compound; symmetry; system; theory; remark; result
Si2N2O; -; recoiling N atom, sinoite structure, axes c < b < a, bonded to 3 Si, 200-atom cell at 0 K, kicked along [-0.36 -1 0.1], 69° from pointing at a bonded neighbour, on a line that passes 0.2 Å from the O atom 4.1 Å ahead, one trajectory after a recoil of 17.2 eV; HSE06 on r2SCAN geometries; not checked against measurements; total formation energy of the relaxed residual defects 10.04 eV
WS2; -; recoiling S atom, 2H polytype, bonded to 3 W, 150-atom cell at 0 K, at r2SCAN+rVV10's lattice, kicked along [0.8 -1 0.2 -0.14], 60° from pointing at a bonded neighbour, on a line that passes 1.4 Å from the S atom 2.8 Å ahead, one trajectory after a recoil of 14.3 eV; HSE06 on r2SCAN geometries; not checked against measurements; total formation energy of the relaxed residual defects 6.57 eV
Sb2Te3; -; lattice Te atom given an initial recoil energy, tetradymite, 3 × Sb coordination, 140-atom box at 0 K, r2SCAN+rVV10 equilibrium lattice, recoil about 3° off [000-1] and 121° off a bond, impact parameter 2.2 Å to the Sb atom 4.8 Å downstream; r2SCAN molecular dynamics; not checked against measurements; "stored energy E_stored of the relaxed displacement damage from a primary knock-on atom of 10.9 eV 2.65 eV; stored energy E_stored of the relaxed displacement damage from a primary knock-on atom of 11.9 eV 4.72 eV"
WSe2; -; lattice W atom given an initial recoil energy, 2H polytype, 6-fold Se-coordinated, 150-atom supercell at 0 K, r2SCAN+rVV10 lattice constants, recoil along [-1 0.5 0.5 0.29], 24° from the nearest bond direction, impact parameter 1.0 Å to the Se atom 2.3 Å ahead, single trajectory at a 35.7 eV recoil; r2SCAN; not checked against measurements; total formation energy of the relaxed residual defects 14.31 eV
MgO; #225; lattice Mg atom given an initial recoil energy, 74 eV PKA bonded to 6 O, 184-atom supercell, 0 K, recoil along [-1 -0.88 -0.23], 42° from the direction to a bonded neighbor, impact parameter 0.6 Å relative to the Mg atom 2.9 Å ahead, single trajectory; PBEsol on r2SCAN geometries; "not checked against measurements; may depend on the cell's size, as an interstitial ended nearer an image of its vacancy"; total formation energy of the relaxed residual defects 9.73 eV
Si3N4; -; lattice Si atom given an initial recoil energy, β-Si3N4-type, 4 N neighbours, 182-atom cell, 0 K, knock-on launched along four-index [-0.54 0.06 0.49 -1], 34° off the nearest bond, miss distance 0.3 Å to the Si atom 3.0 Å ahead, single run at 97.2 eV recoil energy; PBEsol on r2SCAN geometries; not checked against measurements; total formation energy of the relaxed residual defects 18.49 eV
BN; -; lattice B atom given an initial recoil energy, hexagonal BN structure, bonded to 3 N, 192-atom cell at 0 K, at r2SCAN+rVV10's lattice, kicked about 3° off [10-10], 59° from pointing at a bonded neighbour, on a line that passes 0.1 Å from the N atom 2.9 Å ahead, one trajectory after a recoil of 67.5 eV; r2SCAN; not checked against measurements; total formation energy of the relaxed residual defects 9.34 eV
AlAs; #216; lattice As atom given an initial recoil energy, E_PKA = 11.9 eV, single run, coordination 4 Al, 144-atom box, 0 K, recoil angle ≈3° to [-1-1-1] and 3° to a PKA-to-neighbor bond vector, impact parameter b = 0.1 Å for Al 2.5 Å ahead; RPBE on r2SCAN geometries; not checked against measurements; total formation energy of the relaxed residual defects 4.70 eV